Computed values

With r2SCAN+rVV10, we obtain for InSn3 (Pm-3m) a volume of 26.6 Å³/atom.

With r2SCAN+rVV10, we obtain for rhombohedral Cs2Pt3SnTe6 (cesium platinum tin telluride) (R-3m) a volume of 33.1 Å³/atom.

Calculations on orthorhombic PbSn7O16 (lead tin oxide) (Cmmm) with r2SCAN+rVV10 yield a volume of 12.2 Å³/atom.

With r2SCAN, we obtain for tetragonal Pd2PtAl6 intermetallic (P4/mmm) a volume of 17.2 Å³/atom.